Computed values

formula  space group  functional  bulk elastic modulus [GPa]
HfTa3C2  P-3m1, No. 164  r²SCAN  233
YBiO3  Pnma, No. 62  r²SCAN  123
ScZnGe  P63/mmc, No. 194  r²SCAN  89
YBiO4  P21/c, No. 14  r²SCAN  126
CdCN3H6I3  Cc  r2SCAN+rVV10  12
La3BiSe2  P-3m1, No. 164  r2SCAN+rVV10  67
Mg3Cu4Al7  C2/m, No. 12  r²SCAN  89
BiMg2MnO6  R3, No. 146  r2SCAN+U  153
Mn3SnO8  P63mc  r2SCAN+U  144
Hf3Si  Pm-3m, No. 221  r²SCAN  127
CoNi4Ga5  P4/mmm, No. 123  r²SCAN  178
Ta5Nb4Fe  P4/mmm, No. 123  r²SCAN  187
BaNiRhCu  R3m, No. 160  r²SCAN  78
CuMgP2O7  P-1, No. 2  r²SCAN  123
CaIrZn4  Pmma, No. 51  r²SCAN  69
TaMo3Ga2C2  P3m1, No. 156  r²SCAN  202
AgScTe2  P2/m, No. 10  r2SCAN+rVV10  46
Mg2Ru7O18  P-1, No. 2  r²SCAN  124
scandium digermanide  I41/amd, No. 141  r²SCAN  86
TlTa3O6(SeO3)2  P-3m1, No. 164  r²SCAN  64
ordered In0.75Ga0.25Sb  I-42m, No. 121  r2SCAN+rVV10  48
W2CoIr  P4/mmm, No. 123  r²SCAN  297
LaPd4Sb  Cmmm, No. 65  r²SCAN  128
LiYbPb  P-6m2, No. 187  r²SCAN  39
Sr5Sn3  I4/mcm, No. 140  r²SCAN  29
CsZnBP2O8  P-1, No. 2  r²SCAN  35
Mg3Zr2Ga3  Pmmm  r²SCAN  83
BaSrCu2Sn4  Amm2, No. 38  r²SCAN  52
Ba3P2  Ia-3  r2SCAN+rVV10  28
H-type lanthanum disilicate  P-1, No. 2  r²SCAN  124
CuP2S6  C2/c, No. 15  r²SCAN  30
Ba3SrIr  Cc, No. 9  r2SCAN+rVV10  11